r2SCAN+rVV10 gives Im-3m Fe(111) on P63/mmc GaS(0001) a shortest interfacial contact distance of 2.21 Å and an interface dipole of -0.39 eV. r2SCAN+rVV10 gives Fddd TiGe2(010) on I-42d SiO2(101) a shortest interfacial contact distance of 1.80 Å. r2SCAN+rVV10 gives cubic YPd3(111) on top of SiO2(101) (I-42d) a shortest interfacial contact distance of 2.19 Å and an interface dipole of -0.99 eV. r2SCAN+rVV10 gives rhombohedral AlF3(01-12) on top of SiO2(001) (P41212) a shortest interfacial contact distance of 1.67 Å and an interface dipole of 1.02 eV. r2SCAN+rVV10 predicts that Cmc21 Cs2S3(010) on P41212 SiO2(001) has a shortest interfacial contact distance of 2.19 Å. r2SCAN+rVV10 gives Fm-3m Rh(111) on Fm-3m Li2O(111) a shortest interfacial contact distance of 2.53 Å and an interface dipole of 2.13 eV. r2SCAN+rVV10 gives trigonal Ag2F(10-10) on top of monoclinic Ta2O5(100) a shortest interfacial contact distance of 2.02 Å and an interface dipole of -0.33 eV. r2SCAN+rVV10 predicts that rutile-type IrO2(101) on top of chalcopyrite MgGeAs2(101) has a shortest interfacial contact distance of 1.86 Å and an interface dipole of 1.27 eV. r2SCAN+rVV10 predicts that tetragonal Mo2N(001) on top of cubic BAs(100) has a shortest interfacial contact distance of 1.56 Å and an interface dipole of -1.07 eV. r2SCAN+rVV10 gives cubic CoAl(110) on top of tetragonal AgTaF6(102) a shortest interfacial contact distance of 1.95 Å and an interface dipole of -0.74 eV. r2SCAN+rVV10 gives H-phase Ti2AlN(0001) on top of trigonal BaZnO2(0001) a shortest interfacial contact distance of 1.94 Å and an interface dipole of 2.50 eV. r2SCAN+rVV10 predicts that tetragonal FeNi(001) on top of tetragonal SrWO4(001) has a shortest interfacial contact distance of 1.93 Å and an interface dipole of 0.59 eV.